TlS (I4/mcm): theory against experiment

Density: calculated: PBE 7.04 g/cm³ | experiment: 7.62 g/cm³ (tetragonal); 7.61 g/cm³ (tetragonal)
Formation energy: calculated: PBE -0.211 eV/atom | experiment: -52.72 kJ/mol, or -0.2732 eV/atom (formation enthalpy, 298 K)